Computed values

Q: What does PBEsol give for the Pt-Ni compound PtNi₂ [No. 63]?
A: The net spin moment is 0.58 μB per atom.

Task: estimate the TM result for the Co-Rh compound CoRh₇ [No. 225] (remark: not the ground state).
Answer: net spin moment 0.45 μB per atom

Task: estimate the N12 result for Sc6Co3NiZn2 [I4mm].
Answer: net spin moment 0.05 μB per atom

Task: estimate the HSE06 result for KOsF₆ (potassium osmium fluoride) [No. 166].
Answer: net spin moment 0.38 μB per atom

Task: estimate the r2SCAN result for L12 Pd₃Cr (shear strain of +2.25% between the [110] and [001] directions) (remark: not the ground state).
Answer: net spin moment 0.80 μB per atom

Task: estimate the MGGAC result for SnGeMnTe₄ [No. 8].
Answer: net spin moment 0.58 μB per atom

Task: estimate the rev-vdW-DF2 result for L10 MnPt ([001] axis strained uniaxially by -1.6%).
Answer: net spin moment 0.00 μB per atom

Task: estimate the BLYP result for the Ti-Co-Al-Ga compound Ti₄Co₂Al₃Ga₃ [No. 139].
Answer: net spin moment 0.07 μB per atom